Crystal  Symmetry  System  Functional  Remark  Result
Ca1 I6 K1 Na1 Sr1  No. 146  -  HSE06 hybrid DFT  -  ρ_calc 3.555 g/cm3; average nearest-neighbor distance ⟨d_NN⟩ 3.215 Å; unit-cell parameter a 8.345 Å; c 22.10 Å; I-site bond length averaged over the 4 nearest neighbours 3.324 Å
Cu1 Hg7  No. 139  -  r2SCAN meta-GGA  doubtful: it relaxed to a cell whose proportions differ from the given one's by over 8%  atomic volume 23.1 A^3/atom
Ir2 La2 Li1 Mg1 Si4  No. 21  -  r2SCAN meta-GGA  -  formation energy -0.77 eV atom⁻¹
Cs1 I1 O6 Pt1  No. 149  -  MACE-MPA-0 (machine-learned potential)  -  stiffness matrix element C44 3.74 GPa; Poisson's ratio (Voigt–Reuss–Hill average) 0.308; aggregate compressional wave velocity V_P 2.956 km s⁻¹; v_t (polycrystal) 1.556 km s⁻¹; elastic-constant Debye temperature T_D 194.0 K
Ca2 O4 Ti1  No. 91  -  r2SCAN meta-GGA  -  m_e* 1.44 m_e
Sc6Co3AsP2  C2  at 5 GPa  HSE06 hybrid DFT  -  density of states N(E) averaged over approximately E_F ± 0.4 eV 0.371 states/eV per atom
Ba1 Cd1 O6 Sn2  No. 155  -  TASK  -  m_e* 0.24 m_e
Ge1 Nb4 Si3 W2  No. 71  -  HSE06 hybrid DFT  doubtful: it includes the strain energy of another functional's geometry  formation energy -0.51 eV atom⁻¹